Computed values

With DFT (r2SCAN), we obtain for Cr5Rh6Sb (space group C2/m) a mean atomic volume of 14.2 Å³ per atom.
With DFT (r2SCAN), we obtain for LaPt<sub>2</sub>Al<sub>9</sub> (space group #141) an E<sub>form</sub> of -0.62 eV atom⁻¹.